Calculated properties

Formula	Symmetry	Case	Functional	Remark	Result
HfZr2N	Cmc21	-	r2SCAN+SOC	doubtful: it includes the strain energy of another functional's geometry	enthalpy of formation -1.04 eV per atom
intermetallic CuZnBi	Cmcm, orthorhombic	2D sheet, 1-layer	HSE03	-	density of states within about 0.2 eV of the Fermi energy 0.212 states/eV per atom
rock-salt gallium monotelluride	-	S at the Te position (S_Te), site fraction 1/27	LDA	doubtful: it includes the strain energy of another functional's geometry	ΔE_sub -0.34 eV
PoSbI	C2/m	Se substituting for I, 1 in 12	rVV10	-	ΔE_sub 1.34 eV
intermetallic Ca2AgIn5	I4/mmm, tetragonal	-	PBEsol	-	density of states within about 0.4 eV of the Fermi energy 0.470 states/eV per atom
CaPbTi2O6 (calcium lead titanium oxide)	Amm2, orthorhombic	neutral O vacancy (V_O) (site 3 of 4), supercell size: 30 atoms	SCAN+rVV10	-	calculated largest eigenvalue gap in the neighborhood of the Fermi level 1.755 eV; calculated HOMO-LUMO gap 0.933 eV
Bi3Te2Se2 (001) surface	C2/m, monoclinic	14.8 Å thick film	r2SCAN	-	calculated energy band gap 0.00 eV
Pt2ZnGe2 (platinum zinc germanide)	-	(11-20) slab, ca. 9 Å thick, in the ordered crystal's own setting, outermost Pt sites occupied by Ni	r2SCAN	-	density of states within about 0.2 eV of the Fermi energy 0.349 states/eV per atom
Ga4AlP4Sb	Cm	(010) surface, 5.9 Å film	r2SCAN	-	VBM depth below vacuum 5.48 eV
Ga2S2Te	R-3m, rhombohedral	-	LDA	without LO-TO splitting	highest-frequency Γ mode without LO–TO splitting 318 cm⁻¹
intermetallic HfPd8Al2 (001) surface	Immm, orthorhombic	18.2 Å thick film	r2SCAN	-	γ_surf 1.60 J/m^2
CsRbIn2O2 (cesium rubidium indium oxide)	Cm, monoclinic	(010) face, 7.1 Å thick film	HSE06	doubtful: the cells may differ in a second way, such as a distortion that only some of them made, so their differences needn't come from the stated change	γ_surf 0.18 J/m^2